DFT results

* CoNiCu intermetallic (space group I4mm), -1% [110] uniaxial strain: DFT (PBEsol) D(E) averaged from about 0.2 eV below to about 0.2 eV above E_F 0.866 states/eV per atom, Fermi velocity averaged over the Fermi surface 3.285 10⁵ m/s, near-E_F spin polarization -63.00 %, largest local spin magnetic moment μ_spin 1.663 μ_B, strain energy 0.503 meV atom⁻¹, uniaxial stress σ (positive in tension) -1.484 GPa
* TiPdSi₂ (titanium palladium silicide) (space group Pmn2₁), +0.5% [001] uniaxial strain: DFT (PBE) D(E) averaged from about 0.2 eV below to about 0.2 eV above E_F 0.414 states/eV per atom
* B2 MgAg (space group Pm-3m), +1.5% biaxial strain in the (001) plane: DFT (PBE) D(E) averaged from about 0.2 eV below to about 0.2 eV above E_F 0.283 states/eV per atom, Fermi velocity averaged over the Fermi surface 12.54 10⁵ m/s, strain energy 1.332 meV atom⁻¹, mean in-plane stress (negative in compression) 0.998 GPa
* ErNbO₄ (erbium niobium oxide) (space group I4̄m2), +3% (001) biaxial strain: DFT (PBEsol) (remark: doubtful) D(E) averaged from about 0.2 eV below to about 0.2 eV above E_F 1.058 states/eV per atom, strain energy 20.93 meV atom⁻¹
* BaSnO₂S (space group P4/mmm), at a pressure of 6 GPa: DFT (PBEsol) (remark: doubtful) D(E) averaged from about 0.2 eV below to about 0.2 eV above E_F 0.069 states/eV per atom
* BaIrAgIn₂ intermetallic (space group I4mm): DFT (r2SCAN) D(E) averaged from about 0.2 eV below to about 0.2 eV above E_F 0.570 states/eV per atom
* Hf4ZrC2N3 (space group Imm2), -3% biaxial strain in the (001) plane: RPBE D(E) averaged from about 0.2 eV below to about 0.2 eV above E_F 0.226 states/eV per atom
* NbSe₂ (niobium selenide), 2D sheet, -1.5% in-plane biaxial strain: DFT (r2SCAN) D(E) averaged from about 0.2 eV below to about 0.2 eV above E_F 0.860 states/eV per atom, strain energy 7.498 meV atom⁻¹, mean in-plane 2D stress (positive = tensile) -2.102 N/m